Relaxed structures from a DFT study of Sn on Nb's site at the 1/2⟨111⟩ screw dislocation in Nb (Im-3m)

They can include metastable forms and reference structures, such as a clean host or a free molecule. Learned potentials proposed many of the starting structures, and made any amorphous part.

The defect in the dipole's cell (Nb404Sn), relaxed in PBEsol with the first 222 atoms held:
405
Lattice="20.0833 -20.8592 1.4861 20.0833 20.8592 -1.4861 0 0 8.5031" pbc="T T T"
Nb 20.99 17.399 -1.175
Nb 27.617 10.427 -0.593
Nb 15.645 8.146 -0.403
Nb 23.69 12.772 -0.394
Nb 19.699 5.807 -0.261
Nb 19.711 10.424 -0.332
Nb 19.703 15.042 -0.294
Nb 15.62 3.591 -0.241
Nb 6.013 5.881 -0.106
Nb 15.473 -1.025 0.122
Nb 10.142 3.651 0.221
Nb 10.147 8.156 0.206
Nb 4.822 -1.022 0.353
Nb 26.31 12.783 0.428
Nb 14.277 5.873 0.534
Nb 11.457 -8.085 0.644
Nb 11.462 -3.385 0.558
Nb 18.362 8.129 0.621
Nb 22.372 10.425 0.586
Nb 18.365 12.718 0.604
Nb 22.359 15.099 0.624
Nb 8.775 1.329 0.714
Nb 4.669 3.598 0.686
Nb 18.316 3.533 0.764
Nb 7.535 -5.726 0.917
Nb 14.212 1.311 0.86
Nb 8.76 5.883 1.038
Nb 18.024 -5.757 1.225
Nb 3.562 -3.392 1.203
Nb 7.447 -1.036 1.178
Nb 18.022 -15.104 1.255
Nb 22.016 -12.722 1.275
Nb 18.009 -10.43 1.293
Nb 14.088 -3.372 1.294
Nb 12.903 8.155 1.34
Nb 14.072 -8.076 1.438
Nb 25.001 10.426 1.438
Nb 3.401 1.272 1.47
Nb 12.898 3.611 1.486
Nb 17.011 10.423 1.508
Nb 24.991 15.132 1.475
Nb 17.003 5.857 1.586
Nb 21.045 8.102 1.573
Nb 21.047 12.747 1.558
Nb 10.149 -10.432 1.682
Nb 10.148 -5.739 1.67
Nb 10.145 -1.034 1.655
Nb 20.99 17.399 1.659
Nb 16.892 1.268 1.823
Nb 7.389 3.617 1.793
Nb 20.809 -19.681 2.008
Nb 6.207 -3.37 2.03
Nb 16.736 -3.391 2.119
Nb 12.847 -1.041 2.131
Nb 20.678 -15.047 2.173
Nb 20.67 -10.429 2.211
Nb 11.53 5.879 2.225
Nb 27.617 10.427 2.242
Nb 16.691 -12.777 2.273
Nb 24.733 -12.705 2.3
Nb 16.692 -8.084 2.259
Nb 2.158 -1.094 2.29
Nb 12.761 -5.727 2.421
Nb 6.077 1.315 2.434
Nb 15.645 8.146 2.431
Nb 23.69 12.772 2.44
Nb 12.764 -10.432 2.472
Nb 19.711 10.424 2.502
Nb 19.703 15.042 2.541
Nb 11.511 1.324 2.578
Nb 15.62 3.591 2.593
Nb 19.699 5.807 2.573
Nb 8.84 -8.084 2.707
Nb 6.013 5.881 2.729
Nb 8.831 -3.384 2.768
Nb 15.473 -1.025 2.956
Nb 10.147 8.156 3.04
Nb 19.392 -17.403 3.054
Nb 19.336 -8.107 3.14
Nb 10.142 3.651 3.055
Nb 23.371 -14.994 3.162
Nb 19.334 -12.752 3.156
Nb 15.388 -5.726 3.211
Nb 4.822 -1.022 3.187
Nb 15.38 -10.431 3.275
Nb 26.31 12.783 3.262
Nb 27.473 -12.699 3.39
Nb 11.462 -3.385 3.392
Nb 14.277 5.873 3.369
Nb 22.372 10.425 3.42
Nb 18.365 12.718 3.439
Nb 11.457 -8.085 3.478
Nb 8.775 1.329 3.548
Nb 4.669 3.598 3.52
Nb 18.362 8.129 3.456
Nb 22.359 15.099 3.459
Nb 18.316 3.533 3.599
Nb 14.212 1.311 3.694
Nb 7.535 -5.726 3.752
Nb 8.76 5.883 3.872
Nb 22.059 -17.322 4
Nb 3.562 -3.392 4.038
Nb 7.447 -1.036 4.012
Nb 18.022 -15.104 4.089
Nb 22.016 -12.722 4.109
Nb 18.009 -10.43 4.128
Nb 18.024 -5.757 4.059
Nb 14.088 -3.372 4.128
Nb 12.903 8.155 4.175
Nb 14.072 -8.076 4.272
Nb 3.401 1.272 4.305
Nb 12.898 3.611 4.321
Nb 17.011 10.423 4.342
Nb 25.001 10.426 4.272
Nb 24.991 15.132 4.309
Nb 17.003 5.857 4.421
Nb 21.044 8.102 4.407
Nb 21.047 12.747 4.392
Nb 10.149 -10.432 4.517
Nb 10.148 -5.739 4.504
Nb 10.145 -1.034 4.489
Nb 20.99 17.399 4.494
Nb 7.389 3.617 4.627
Nb 16.892 1.268 4.657
Nb 20.809 -19.681 4.843
Nb 6.207 -3.37 4.864
Nb 20.678 -15.047 5.007
Nb 20.67 -10.429 5.046
Nb 16.736 -3.391 4.953
Nb 12.847 -1.041 4.966
Nb 16.691 -12.777 5.107
Nb 24.733 -12.705 5.135
Nb 16.692 -8.084 5.093
Nb 2.158 -1.094 5.124
Nb 11.53 5.879 5.059
Nb 27.617 10.427 5.076
Nb 12.764 -10.432 5.306
Nb 12.761 -5.727 5.255
Nb 6.077 1.315 5.268
Nb 15.645 8.146 5.265
Nb 19.711 10.424 5.336
Nb 23.69 12.772 5.275
Nb 11.511 1.324 5.412
Nb 15.62 3.591 5.428
Nb 19.699 5.807 5.407
Nb 19.703 15.042 5.375
Nb 8.84 -8.084 5.541
Nb 8.831 -3.384 5.602
Nb 6.013 5.881 5.563
Nb 15.473 -1.025 5.79
Nb 19.392 -17.404 5.888
Nb 10.142 3.651 5.89
Nb 10.147 8.156 5.874
Nb 23.371 -14.994 5.996
Nb 19.334 -12.752 5.99
Nb 19.336 -8.107 5.975
Nb 15.388 -5.726 6.045
Nb 4.822 -1.022 6.022
Nb 15.38 -10.431 6.11
Nb 26.31 12.783 6.096
Nb 27.473 -12.699 6.225
Nb 11.462 -3.385 6.226
Nb 14.277 5.873 6.203
Nb 11.457 -8.085 6.313
Nb 18.362 8.129 6.29
Nb 22.372 10.425 6.254
Nb 18.365 12.718 6.273
Nb 22.359 15.099 6.293
Nb 8.775 1.329 6.382
Nb 18.316 3.533 6.433
Nb 4.669 3.598 6.355
Nb 14.212 1.311 6.529
Nb 7.535 -5.726 6.586
Nb 8.76 5.883 6.706
Nb 22.059 -17.322 6.834
Nb 7.447 -1.036 6.847
Nb 18.022 -15.104 6.923
Nb 22.016 -12.722 6.943
Nb 18.024 -5.757 6.894
Nb 3.562 -3.392 6.872
Nb 18.009 -10.43 6.962
Nb 14.088 -3.372 6.962
Nb 12.903 8.155 7.009
Nb 14.072 -8.075 7.106
Nb 3.401 1.272 7.139
Nb 25.001 10.426 7.107
Nb 24.991 15.132 7.143
Nb 12.898 3.611 7.155
Nb 21.045 8.102 7.242
Nb 17.011 10.423 7.177
Nb 21.047 12.747 7.226
Nb 10.148 -5.739 7.339
Nb 10.145 -1.034 7.324
Nb 17.003 5.857 7.255
Nb 10.149 -10.432 7.351
Nb 16.892 1.268 7.491
Nb 7.389 3.617 7.461
Nb 20.809 -19.681 7.677
Nb 6.207 -3.37 7.699
Nb 20.678 -15.047 7.841
Nb 16.736 -3.391 7.787
Nb 12.847 -1.041 7.8
Nb 16.691 -12.777 7.942
Nb 20.67 -10.429 7.88
Nb 16.692 -8.084 7.927
Nb 11.53 5.879 7.894
Nb 24.733 -12.705 7.969
Nb 2.158 -1.094 7.958
Nb 12.764 -10.432 8.14
Nb 12.761 -5.727 8.089
Nb 6.077 1.315 8.103
Nb 11.511 1.324 8.247
Nb 8.84 -8.084 8.375
Nb 8.831 -3.384 8.437
Nb 19.392 -17.403 8.723
Nb 23.371 -14.994 8.831
Nb 19.334 -12.752 8.824
Nb 19.336 -8.107 8.809
Nb 15.38 -10.431 8.944
Nb 15.388 -5.726 8.88
Nb 27.473 -12.699 9.059
Nb 22.059 -17.322 9.669
Nb 11.53 10.416 -0.649
Nb 23.688 8.085 -0.381
Nb 15.655 12.7 -0.42
Nb 34.169 3.359 -0.154
Nb 19.568 1.173 -0.069
Nb 19.57 19.677 -0.128
Nb 30.24 5.73 0.21
Nb 30.2 1.028 0.262
Nb 36.974 -1.272 0.408
Nb 26.313 8.075 0.439
Nb 27.502 -3.692 0.451
Nb 14.282 10.422 0.453
Nb 26.267 3.418 0.59
Nb 22.353 5.759 0.649
Nb 32.906 1.039 0.708
Nb 36.816 3.384 0.675
Nb 18.322 17.321 0.711
Nb 31.634 -5.91 0.845
Nb 22.242 1.085 0.854
Nb 26.208 -1.302 0.998
Nb 18.141 -1.096 1.015
Nb 32.849 5.72 0.958
Nb 22.077 -3.539 1.111
Nb 35.708 -3.595 1.189
Nb 31.582 -1.343 1.153
Nb 28.93 8.082 1.235
Nb 22.019 -8.132 1.259
Nb 28.919 3.375 1.315
Nb 12.917 12.687 1.332
Nb 14.073 -12.789 1.449
Nb 26.1 -10.432 1.429
Nb 26.094 -5.91 1.371
Nb 35.55 1.017 1.526
Nb 24.991 5.729 1.497
Nb 17.011 14.995 1.551
Nb 30.24 -8.182 1.685
Nb 30.27 -3.719 1.708
Nb 24.907 1.027 1.742
Nb 20.983 3.453 1.701
Nb 20.821 -1.189 1.938
Nb 34.377 -5.886 1.984
Nb 31.554 3.385 1.952
Nb 31.545 8.079 2.006
Nb 20.686 -5.811 2.141
Nb 24.788 -3.591 2.111
Nb 28.881 -1.354 2.151
Nb 11.531 10.417 2.185
Nb 24.735 -8.149 2.287
Nb 34.298 -1.316 2.281
Nb 27.63 5.733 2.291
Nb 38.222 1.09 2.424
Nb 15.655 12.7 2.414
Nb 28.854 -10.44 2.539
Nb 28.859 -5.912 2.509
Nb 23.688 8.086 2.451
Nb 27.53 1.045 2.561
Nb 23.63 3.396 2.586
Nb 34.171 3.362 2.682
Nb 19.573 19.677 2.706
Nb 19.569 1.173 2.764
Nb 32.993 -3.626 2.918
Nb 23.496 -1.272 2.88
Nb 19.398 -3.458 3.005
Nb 30.24 5.732 3.045
Nb 23.38 -5.85 3.134
Nb 30.212 1.026 3.091
Nb 15.389 -15.139 3.238
Nb 23.368 -10.427 3.208
Nb 36.98 -1.273 3.242
Nb 27.502 -3.624 3.257
Nb 26.311 8.078 3.274
Nb 14.284 10.418 3.288
Nb 27.48 -8.165 3.385
Nb 26.281 3.391 3.406
Nb 32.927 1.03 3.535
Nb 36.821 3.386 3.51
Nb 22.352 5.76 3.483
Nb 18.323 17.32 3.548
Nb 31.637 -5.909 3.688
Nb 22.24 1.091 3.686
Nb 26.173 -1.298 3.825
Nb 18.139 -1.096 3.849
Nb 32.85 5.722 3.797
Nb 22.077 -3.541 3.943
Nb 35.712 -3.594 4.025
Nb 31.588 -1.347 3.97
Nb 22.02 -8.131 4.095
Nb 28.929 8.078 4.068
Nb 26.108 -5.877 4.191
Nb 28.915 3.388 4.156
Nb 12.913 12.691 4.163
Nb 14.073 -12.788 4.285
Nb 26.099 -10.427 4.266
Nb 24.99 5.734 4.328
Nb 35.554 1.017 4.361
Nb 17.014 14.994 4.385
Nb 30.236 -8.176 4.516
Nb 30.244 -3.664 4.511
Nb 20.979 3.455 4.534
Nb 24.889 1.041 4.571
Nb 34.383 -5.88 4.819
Nb 20.815 -1.186 4.775
Nb 31.55 3.378 4.778
Nb 31.545 8.079 4.842
Nb 28.852 -1.3 4.941
Nb 20.685 -5.81 4.973
Nb 24.783 -3.58 4.965
Nb 11.53 10.417 5.019
Nb 24.736 -8.141 5.124
Nb 34.307 -1.316 5.107
Nb 27.622 5.731 5.126
Nb 15.653 12.702 5.249
Nb 28.857 -5.89 5.339
Nb 38.222 1.089 5.259
Nb 23.689 8.083 5.287
Nb 28.854 -10.435 5.372
Nb 27.499 1.098 5.363
Nb 23.629 3.402 5.418
Nb 34.171 3.359 5.517
Nb 19.572 19.677 5.542
Nb 19.567 1.175 5.6
Nb 23.465 -1.264 5.702
Nb 32.987 -3.616 5.761
Nb 19.398 -3.459 5.842
Nb 30.218 1.02 5.904
Nb 30.238 5.73 5.881
Nb 23.369 -10.425 6.041
Nb 23.382 -5.852 5.966
Nb 15.391 -15.139 6.073
Nb 27.517 -3.597 6.084
Nb 36.977 -1.273 6.081
Nb 26.313 8.078 6.108
Nb 14.283 10.42 6.12
Nb 27.475 -8.16 6.218
Nb 26.279 3.389 6.251
Nb 36.816 3.384 6.345
Nb 22.351 5.758 6.317
Nb 32.925 1.009 6.361
Nb 18.321 17.32 6.383
Nb 31.655 -5.936 6.503
Nb 22.237 1.09 6.527
Nb 26.129 -1.267 6.635
Nb 32.848 5.716 6.631
Nb 18.141 -1.096 6.683
Nb 22.074 -3.538 6.783
Nb 31.578 -1.358 6.8
Nb 22.018 -8.131 6.928
Nb 35.71 -3.593 6.859
Nb 28.93 8.081 6.903
Nb 26.116 -5.858 7.024
Nb 28.913 3.382 6.994
Nb 12.917 12.683 7.006
Nb 14.073 -12.79 7.119
Nb 26.099 -10.429 7.098
Nb 35.548 1.016 7.198
Nb 24.988 5.734 7.157
Nb 17.013 14.995 7.219
Nb 30.277 -3.736 7.349
Nb 30.236 -8.18 7.353
Nb 24.894 1.052 7.413
Nb 20.98 3.454 7.37
Nb 20.814 -1.188 7.617
Nb 31.544 3.362 7.617
Nb 34.382 -5.886 7.654
Nb 31.544 8.079 7.674
Nb 20.685 -5.811 7.809
Nb 24.778 -3.589 7.79
Sn 28.83 -1.353 7.798
Nb 24.733 -8.15 7.948
Nb 34.282 -1.315 7.945
Nb 27.625 5.736 7.959
Nb 38.219 1.088 8.092
Nb 28.853 -10.439 8.206
Nb 28.87 -5.914 8.173
Nb 27.493 1.101 8.222
Nb 23.631 3.396 8.253
Nb 23.516 -1.274 8.549
Nb 32.989 -3.627 8.584
Nb 19.397 -3.46 8.675
Nb 23.381 -5.857 8.797
Nb 15.389 -15.141 8.907
Nb 23.368 -10.426 8.876
Nb 27.478 -8.17 9.047

The defect in the dipole's cell (Nb404Sn), relaxed in PBEsol with the first 222 atoms held:
405
Lattice="20.0833 -20.8592 1.4861 20.0833 20.8592 -1.4861 0 0 8.5031" pbc="T T T"
Nb 20.99 17.399 -1.175
Nb 11.526 10.426 -0.655
Nb 15.645 8.146 -0.403
Nb 15.648 12.7 -0.422
Nb 19.699 5.807 -0.261
Nb 19.711 10.424 -0.332
Nb 19.703 15.042 -0.294
Nb 15.62 3.591 -0.241
Nb 19.57 1.177 -0.067
Nb 6.013 5.881 -0.106
Nb 19.572 19.676 -0.13
Nb 15.473 -1.025 0.122
Nb 10.142 3.651 0.221
Nb 10.147 8.156 0.206
Nb 27.484 -3.616 0.392
Nb 4.822 -1.022 0.353
Nb 14.277 5.873 0.534
Nb 14.278 10.423 0.451
Nb 18.362 8.129 0.621
Nb 18.365 12.718 0.604
Nb 22.359 15.099 0.624
Nb 8.775 1.329 0.714
Nb 4.669 3.598 0.686
Nb 18.322 17.317 0.713
Nb 31.622 -5.887 0.841
Nb 18.316 3.533 0.764
Nb 22.243 1.089 0.862
Nb 14.212 1.311 0.86
Nb 18.139 -1.093 1.017
Nb 8.76 5.883 1.038
Nb 22.065 -3.538 1.114
Nb 35.714 -3.602 1.193
Nb 3.562 -3.392 1.203
Nb 7.447 -1.036 1.178
Nb 22.019 -8.134 1.258
Nb 26.105 -5.878 1.344
Nb 12.903 8.155 1.34
Nb 12.908 12.694 1.323
Nb 26.103 -10.428 1.428
Nb 3.401 1.272 1.47
Nb 12.898 3.611 1.486
Nb 17.011 10.423 1.508
Nb 17.003 5.857 1.586
Nb 21.047 12.747 1.558
Nb 17.01 14.989 1.551
Nb 30.235 -8.16 1.673
Nb 30.24 -3.655 1.658
Nb 10.145 -1.034 1.655
Nb 20.987 3.453 1.705
Nb 20.99 17.399 1.659
Nb 16.892 1.268 1.823
Nb 7.389 3.617 1.793
Nb 20.811 -1.182 1.946
Nb 20.809 -19.681 2.008
Nb 34.369 -5.885 1.985
Nb 20.682 -5.812 2.14
Nb 24.762 -3.595 2.12
Nb 12.847 -1.041 2.131
Nb 11.53 5.879 2.225
Nb 11.526 10.426 2.18
Nb 24.733 -12.705 2.3
Nb 24.736 -8.151 2.282
Nb 2.158 -1.094 2.29
Nb 6.077 1.315 2.434
Nb 15.645 8.146 2.431
Nb 15.648 12.7 2.413
Nb 28.855 -10.43 2.534
Nb 28.852 -5.884 2.488
Nb 19.711 10.424 2.502
Nb 19.703 15.042 2.541
Nb 11.511 1.324 2.578
Nb 15.62 3.591 2.593
Nb 19.699 5.807 2.573
Nb 6.013 5.881 2.729
Nb 19.572 19.676 2.705
Nb 19.57 1.177 2.767
Nb 32.993 -3.622 2.92
Nb 23.49 -1.273 2.89
Nb 19.394 -3.457 3.008
Nb 15.473 -1.025 2.956
Nb 10.147 8.156 3.04
Nb 23.378 -5.862 3.127
Nb 10.142 3.651 3.055
Nb 23.371 -14.994 3.162
Nb 23.37 -10.428 3.205
Nb 27.484 -3.616 3.227
Nb 4.822 -1.022 3.187
Nb 14.278 10.423 3.285
Nb 27.473 -12.699 3.39
Nb 27.478 -8.159 3.373
Nb 14.277 5.873 3.369
Nb 18.365 12.718 3.439
Nb 8.775 1.329 3.548
Nb 4.669 3.598 3.52
Nb 18.362 8.129 3.456
Nb 22.359 15.099 3.459
Nb 18.322 17.317 3.547
Nb 18.316 3.533 3.599
Nb 31.622 -5.887 3.676
Nb 22.243 1.089 3.696
Nb 14.212 1.311 3.694
Nb 22.065 -3.538 3.949
Nb 18.139 -1.093 3.851
Nb 8.76 5.883 3.872
Nb 22.059 -17.322 4
Nb 35.714 -3.602 4.027
Nb 3.562 -3.392 4.038
Nb 7.447 -1.036 4.012
Nb 22.019 -8.134 4.092
Nb 26.105 -5.878 4.179
Nb 12.903 8.155 4.175
Nb 12.908 12.694 4.157
Nb 26.103 -10.428 4.262
Nb 3.401 1.272 4.305
Nb 12.898 3.611 4.321
Nb 17.011 10.423 4.342
Nb 17.003 5.857 4.421
Nb 21.047 12.747 4.392
Nb 17.01 14.989 4.386
Nb 30.235 -8.16 4.508
Nb 30.24 -3.655 4.492
Nb 10.145 -1.034 4.489
Nb 20.987 3.453 4.539
Nb 20.99 17.399 4.494
Nb 7.389 3.617 4.627
Nb 16.892 1.268 4.657
Nb 20.809 -19.681 4.843
Nb 34.369 -5.885 4.819
Nb 20.811 -1.182 4.78
Nb 20.682 -5.812 4.975
Nb 24.762 -3.596 4.954
Nb 12.847 -1.041 4.966
Nb 11.526 10.426 5.014
Nb 24.733 -12.705 5.135
Nb 24.736 -8.151 5.116
Nb 2.158 -1.094 5.124
Nb 11.53 5.879 5.059
Nb 15.648 12.7 5.247
Nb 28.852 -5.884 5.322
Nb 6.077 1.315 5.268
Nb 15.645 8.146 5.265
Nb 19.711 10.424 5.336
Nb 28.855 -10.43 5.368
Nb 11.511 1.324 5.412
Nb 15.62 3.591 5.428
Nb 19.699 5.807 5.407
Nb 19.703 15.042 5.375
Nb 19.572 19.676 5.539
Nb 19.57 1.177 5.602
Nb 6.013 5.881 5.563
Nb 23.49 -1.273 5.725
Nb 32.993 -3.622 5.755
Nb 19.394 -3.457 5.843
Nb 15.473 -1.025 5.79
Nb 10.142 3.651 5.89
Nb 10.147 8.156 5.874
Nb 23.371 -14.994 5.996
Nb 23.37 -10.427 6.039
Nb 23.378 -5.862 5.961
Nb 4.822 -1.022 6.022
Nb 27.484 -3.616 6.061
Nb 14.278 10.423 6.12
Nb 27.473 -12.699 6.225
Nb 27.478 -8.159 6.207
Nb 14.277 5.873 6.203
Nb 18.362 8.129 6.29
Nb 18.365 12.718 6.273
Nb 22.359 15.099 6.293
Nb 8.775 1.329 6.382
Nb 18.316 3.533 6.433
Nb 4.669 3.598 6.355
Nb 18.322 17.317 6.382
Nb 31.622 -5.887 6.51
Nb 22.243 1.089 6.53
Nb 14.212 1.311 6.529
Nb 18.139 -1.093 6.686
Nb 8.76 5.883 6.706
Nb 22.059 -17.322 6.834
Nb 22.065 -3.538 6.783
Nb 7.447 -1.036 6.847
Nb 22.019 -8.134 6.926
Nb 35.714 -3.602 6.861
Nb 3.562 -3.392 6.872
Nb 26.105 -5.878 7.013
Nb 12.903 8.155 7.009
Nb 12.908 12.694 6.991
Nb 26.103 -10.428 7.097
Nb 3.401 1.272 7.139
Nb 12.898 3.611 7.155
Nb 17.011 10.423 7.177
Nb 21.047 12.747 7.226
Nb 17.01 14.989 7.22
Nb 30.235 -8.16 7.342
Nb 30.24 -3.655 7.327
Nb 10.145 -1.034 7.324
Nb 17.003 5.857 7.255
Nb 20.987 3.453 7.373
Nb 16.892 1.268 7.491
Nb 7.389 3.617 7.461
Nb 20.811 -1.182 7.614
Nb 20.809 -19.681 7.677
Nb 34.369 -5.885 7.653
Nb 20.682 -5.812 7.809
Nb 24.762 -3.595 7.789
Nb 12.847 -1.041 7.8
Nb 11.53 5.879 7.894
Nb 24.733 -12.705 7.969
Nb 24.736 -8.151 7.951
Nb 2.158 -1.094 7.958
Nb 6.077 1.315 8.103
Nb 28.855 -10.43 8.202
Nb 28.852 -5.884 8.157
Nb 11.511 1.324 8.247
Nb 32.993 -3.622 8.589
Nb 23.49 -1.273 8.559
Nb 19.394 -3.457 8.677
Nb 23.371 -14.994 8.831
Nb 23.378 -5.862 8.795
Nb 23.37 -10.427 8.874
Nb 27.478 -8.159 9.042
Nb 27.473 -12.699 9.059
Nb 22.059 -17.322 9.669
Nb 27.597 10.429 -0.605
Nb 23.672 8.08 -0.375
Nb 23.686 12.777 -0.398
Nb 34.171 3.384 -0.143
Nb 30.241 1.038 0.222
Nb 30.19 5.705 0.221
Nb 36.979 -1.277 0.41
Nb 26.297 8.073 0.426
Nb 26.306 12.785 0.418
Nb 11.459 -8.098 0.644
Nb 11.462 -3.389 0.558
Nb 26.289 3.365 0.576
Nb 22.365 10.429 0.584
Nb 32.933 1.039 0.704
Nb 36.825 3.382 0.684
Nb 22.35 5.749 0.652
Nb 7.538 -5.726 0.909
Nb 26.171 -1.316 1.017
Nb 32.848 5.753 0.953
Nb 18.024 -5.754 1.228
Nb 31.606 -1.33 1.165
Nb 28.906 8.082 1.215
Nb 18.038 -15.114 1.259
Nb 22.021 -12.723 1.277
Nb 18.025 -10.42 1.298
Nb 14.086 -3.372 1.294
Nb 28.905 3.364 1.33
Nb 14.066 -8.093 1.444
Nb 24.99 10.432 1.431
Nb 14.191 -12.787 1.493
Nb 35.556 1.021 1.53
Nb 24.982 5.717 1.495
Nb 24.993 15.134 1.472
Nb 21.041 8.103 1.572
Nb 10.107 -10.405 1.696
Nb 10.151 -5.745 1.667
Nb 24.91 1.019 1.753
Nb 31.552 3.407 1.938
Nb 6.209 -3.37 2.03
Nb 31.545 8.078 2.031
Nb 16.735 -3.391 2.12
Nb 28.875 -1.327 2.133
Nb 20.685 -15.051 2.174
Nb 20.677 -10.426 2.213
Nb 27.613 10.422 2.223
Nb 16.757 -12.776 2.304
Nb 16.697 -8.08 2.266
Nb 34.302 -1.317 2.28
Nb 27.615 5.73 2.274
Nb 12.76 -5.733 2.421
Nb 38.222 1.086 2.427
Nb 23.68 8.08 2.447
Nb 23.688 12.778 2.437
Nb 12.767 -10.462 2.462
Nb 27.54 1.035 2.574
Nb 23.642 3.382 2.59
Nb 8.827 -8.064 2.714
Nb 34.174 3.369 2.691
Nb 8.834 -3.385 2.767
Nb 19.394 -17.408 3.061
Nb 19.339 -8.103 3.147
Nb 30.244 1.04 3.057
Nb 30.23 5.749 3.052
Nb 19.341 -12.752 3.161
Nb 15.385 -5.729 3.214
Nb 36.978 -1.278 3.244
Nb 15.394 -15.137 3.251
Nb 15.384 -10.429 3.287
Nb 26.286 8.072 3.262
Nb 26.311 12.78 3.257
Nb 11.461 -3.388 3.394
Nb 26.295 3.369 3.412
Nb 22.366 10.427 3.417
Nb 11.458 -8.109 3.469
Nb 32.93 1.044 3.538
Nb 36.82 3.39 3.517
Nb 22.351 5.752 3.485
Nb 7.539 -5.727 3.749
Nb 32.85 5.736 3.788
Nb 26.172 -1.316 3.851
Nb 31.606 -1.329 4
Nb 28.915 8.082 4.045
Nb 18.031 -15.114 4.103
Nb 22.024 -12.723 4.111
Nb 18.018 -10.419 4.141
Nb 18.023 -5.754 4.063
Nb 14.087 -3.373 4.128
Nb 28.921 3.384 4.148
Nb 14.081 -12.786 4.311
Nb 14.072 -8.076 4.278
Nb 24.982 5.71 4.323
Nb 24.992 10.436 4.259
Nb 24.994 15.135 4.306
Nb 35.557 1.019 4.365
Nb 21.035 8.103 4.405
Nb 10.147 -10.445 4.524
Nb 10.154 -5.746 4.505
Nb 24.911 1.018 4.587
Nb 31.55 3.406 4.789
Nb 31.536 8.081 4.812
Nb 6.208 -3.368 4.864
Nb 20.684 -15.049 5.009
Nb 20.676 -10.427 5.049
Nb 16.735 -3.389 4.954
Nb 28.873 -1.326 4.967
Nb 16.714 -12.776 5.123
Nb 16.693 -8.086 5.097
Nb 34.3 -1.318 5.115
Nb 27.616 5.723 5.115
Nb 27.615 10.428 5.065
Nb 12.768 -10.445 5.296
Nb 12.756 -5.734 5.254
Nb 38.222 1.087 5.262
Nb 23.682 8.08 5.283
Nb 23.688 12.776 5.269
Nb 27.54 1.041 5.409
Nb 23.643 3.383 5.422
Nb 8.841 -8.085 5.534
Nb 34.19 3.35 5.51
Nb 8.833 -3.386 5.603
Nb 19.394 -17.409 5.892
Nb 30.238 1.037 5.89
Nb 30.23 5.767 5.887
Nb 19.342 -12.752 5.998
Nb 19.34 -8.102 5.978
Nb 15.386 -5.726 6.049
Nb 15.396 -15.128 6.094
Nb 15.385 -10.437 6.128
Nb 36.977 -1.276 6.077
Nb 26.247 8.07 6.084
Nb 26.307 12.787 6.089
Nb 11.461 -3.388 6.226
Nb 26.291 3.364 6.247
Nb 11.457 -8.11 6.322
Nb 22.351 5.75 6.32
Nb 22.365 10.428 6.252
Nb 32.931 1.037 6.373
Nb 36.825 3.384 6.355
Nb 7.539 -5.729 6.584
Nb 32.887 5.69 6.617
Nb 26.172 -1.315 6.685
Nb 31.605 -1.329 6.834
Nb 18.035 -15.109 6.931
Nb 22.019 -12.723 6.944
Nb 18.023 -5.756 6.897
Nb 28.813 8.085 6.866
Nb 18.021 -10.424 6.97
Nb 14.086 -3.373 6.964
Nb 28.926 3.4 6.981
Nb 14.085 -12.786 7.144
Nb 14.088 -8.054 7.097
Nb 24.986 10.437 7.101
Nb 24.992 15.135 7.141
Nb 35.557 1.017 7.204
Nb 24.976 5.711 7.166
Nb 21.039 8.103 7.239
Nb 10.149 -5.746 7.339
Nb 10.149 -10.463 7.359
Nb 24.91 1.017 7.422
Nb 31.552 3.391 7.614
Nb 6.209 -3.37 7.698
Sn 31.551 8.077 7.672
Nb 20.686 -15.051 7.843
Nb 16.735 -3.391 7.787
Nb 28.873 -1.328 7.802
Nb 20.678 -10.426 7.882
Nb 16.697 -8.082 7.936
Nb 34.302 -1.32 7.95
Nb 27.601 5.723 7.95
Nb 16.703 -12.777 7.958
Nb 12.81 -10.398 8.125
Nb 12.759 -5.732 8.092
Nb 38.223 1.085 8.096
Nb 27.539 1.036 8.238
Nb 23.642 3.382 8.259
Nb 8.849 -8.103 8.369
Nb 8.834 -3.384 8.436
Nb 19.395 -17.409 8.727
Nb 19.351 -12.753 8.818
Nb 19.341 -8.103 8.813
Nb 15.411 -15.137 8.923
Nb 15.387 -5.725 8.889
Nb 15.401 -10.43 8.957
